Simulation summary

We ran AM05 on CsRb4Ca2As3 (space group I4/mmm) and found that its computed band-gap energy is 0.00 eV.
We ran GGA-PBE on InGa2AlP4 (space group Aem2) and found that its volume per atom is 22.1 Å³/atom.
When Li4PtPdGa2 (space group R3m) is calculated with GGA-PBE, the N(E) within ~0.4 eV of EF is 0.328 states/eV per atom.
When neutral V(Bi) in RbBiTe2 (space group P63/mmc) (32-atom cell, μi = μi(pure element)) is calculated with PET-MAD-S 1.6 (machine-learned potential), the E_f is 3.33 eV.
We ran GGA-PBEsol on AgPd2AuSn2 (space group P-3m1) and found that its frequency of the lowest Γ-point optical mode (negative values denote imaginary frequencies) is 36.51 cm^-1.
When an In2GaAs3(0 1 0) slab (space group Imm2) (12.6 Å thick) is calculated with LDA, the specific surface energy is 0.67 J/m².
When an ordered AlAs0.5Sb0.5(0 1 0) slab (space group Cm) (5.3 Å thick) is calculated with LDA, the E_vac − EF is 4.18 eV.
We ran GGA-PBE on LaNi2As2 (space group P4/nmm) and found that its N(E) within ~0.4 eV of EF is 0.507 states/eV per atom.